Simulation summary

According to r2SCAN+rVV10, a Br atom (bonded to Hf, and to Al of the surface) of intact adsorbed HfBr4 on non-crystalline Al₂O₃ carrying 7.2 OH per nm² of surface (θ = 0.90 nm⁻²) (remark: one small patch, and a learned potential made the glass; the surface is metastable, as it has a lower form; a bond of the surface opens) has a Br-Hf bond distance of 2.72 Å, a Br–Al bond length to the surface of 2.55 Å and a vertical offset Δz from the highest non-H atom of the pre-adsorption surface of 0.5 Å.